Q: What does r2SCAN+rVV10 with HSE06 band edges give for Ti(0001)/ThO2(111) (fluorite structure)?
A: The n-type Schottky barrier height is 1.68 eV.

Q: What does r2SCAN+rVV10 with HSE06 band edges give for Mo(110)/HfSiO4(101) (zircon structure)?
A: The n-type Schottky barrier height is 2.86 eV.

Task: estimate the r2SCAN with hybrid band edges result for amorphous B0.8Ti0.2O1.6 on 4H-SiC (remark: a learned potential made the glass; this method failed a lab check: barrier for electrons).
Answer: CBO (B0.8Ti0.2O1.6 − 4H-SiC) 1.319 eV

Q: What does r2SCAN with HSE06 band edges give for TiRe on Si(001) (remark: this method failed its lab check)?
A: The n-type Schottky barrier height is 0.22 eV and the p-type Schottky barrier height is 0.90 eV.

Task: estimate the r2SCAN with HSE06 band edges result for the AlGaSb2(001)/TaB2 interface (remark: this method failed a lab check: a barrier's change between two contacts on one III–V crystal; this method failed a lab check: a barrier's change between two nitrides or other such compounds on Si or Ge).
Answer: n-type Schottky barrier height 0.55 eV and p-type Schottky barrier height 0.30 eV

Q: What does r2SCAN+rVV10 with HSE06 band edges give for Fm-3m TiC(100) on P-3m1 CaCd2P2(0001) (remark: this method failed a lab check: a barrier's change between two metals on one substrate)?
A: The n-type Schottky barrier height is 1.44 eV and the p-type Schottky barrier height is 0.17 eV.

Task: estimate the r2SCAN with HSE06 band edges result for Ru2Si on Si(111), with segregated Ge (remark: this method failed its lab check).
Answer: n-type Schottky barrier height 0.64 eV and p-type Schottky barrier height 0.48 eV

Task: estimate the r2SCAN+rVV10 with HSE06 band edges result for ML MoSe2 supported on Pb(110) (remark: this method failed a lab check: a barrier's change between two contacts, against spectra).
Answer: n-type Schottky barrier height 0.482 eV and p-type Schottky barrier height 1.323 eV

Task: estimate the r2SCAN+rVV10 with HSE06 band edges result for the fcc Cu(100)/orthorhombic ScAlN2(010) [wurtzite (10-10)] contact (remark: this method failed a lab check: a barrier's change between two metals on one substrate).
Answer: n-type Schottky barrier height 2.23 eV and p-type Schottky barrier height 1.98 eV

Task: estimate the r2SCAN+rVV10 with HSE06 band edges result for I4/mmm MoSi2(001) on Fm-3m GeTe(100) (remark: this method failed a lab check: a barrier's change between two metals on one substrate).
Answer: n-type Schottky barrier height 0.38 eV and p-type Schottky barrier height -0.10 eV

Q: What does r2SCAN+rVV10 with HSE06 band edges give for the cubic Pd13Te3(100)/cubic YNiBi(100) contact (remark: this method failed a lab check: a barrier's change between two metals on one substrate)?
A: The n-type Schottky barrier height is 0.20 eV and the p-type Schottky barrier height is 0.02 eV.

Task: estimate the r2SCAN+rVV10 with HSE06 band edges result for the hexagonal NiSb(0001)/wurtzite-stannite Cu2CdSiSe4(010) contact (remark: this method failed a lab check: a barrier's change between two metals on one substrate).
Answer: n-type Schottky barrier height 0.36 eV and p-type Schottky barrier height 1.21 eV